gas-phase dissociative ionization e⁻ + InH2(NMe3) → InH(NMe3) + H⁺ + 2 e⁻
functional: ωB97M-V//ωB97X-D3(BJ)
remark: not checked against measurements
thermochemical threshold E$_{th}$(0 K): 15.15 eV

gas-phase dissociative ionization e⁻ + n-C5H12 → CH3CH2CHCH2CH3⁺ + H + 2 e⁻, parent molecule: pentane
functional: r2SCAN-D4//ωB97X-D3(BJ)
thermochemical threshold E$_{th}$(0 K): 11.06 eV